According to r2SCAN shifted to the HSE06 gap, Hf3Au4Sn4 [I-42m, No. 121] has a refractive index in the long-wavelength limit of 4.28, a high-frequency dielectric constant ε_∞ of 18.3, a n(589 nm) of 5.80, a Δn (long-wavelength limit) of 0.028, a birefringence Δn at 589 nm of 0.443 and a direct-transition absorption onset at α = 1 × 10⁴ cm⁻¹ of 1.32 eV. At the r2SCAN shifted to the HSE06 gap level, YAgCr2O8 [I-4m2] shows a refractive index in the long-wavelength limit of 2.29, a high-frequency dielectric constant ε_∞ of 5.24, a n(589 nm) of 2.46, a Δn (long-wavelength limit) of 0.101, a birefringence Δn at 589 nm of 0.115 and a direct-transition absorption onset at α = 1 × 10⁴ cm⁻¹ of 2.77 eV. According to r2SCAN shifted to the HSE06 gap, La2ZnPtO6 [R-3, No. 148] has a refractive index in the long-wavelength limit of 2.30, a high-frequency dielectric constant ε_∞ of 5.29, a n(589 nm) of 2.38, a Δn (long-wavelength limit) of 0.075, a birefringence Δn at 589 nm of 0.081 and an Abbe's number of 22. According to r2SCAN+rVV10 shifted to the HSE06 gap, As2S5 [C2/c, No. 15] has a refractive index in the long-wavelength limit of 2.66, a high-frequency dielectric constant ε_∞ of 7.06, a n(589 nm) of 3.03, a Δn (long-wavelength limit) of 0.690, a birefringence Δn at 589 nm of 1.068 and a direct-transition absorption onset at α = 1 × 10⁴ cm⁻¹ of 2.30 eV. In the lab, As2S5 (amorphous) shows a refractive index of 2.2 (at 633 nm).